Computed values

alpha-alumina (No. 167), based on the r2SCAN crystal structure | G0W0@r2SCAN | theoretical bandgap energy: 9.72 eV [lab value: band gap = 8.8 eV (α, direct)]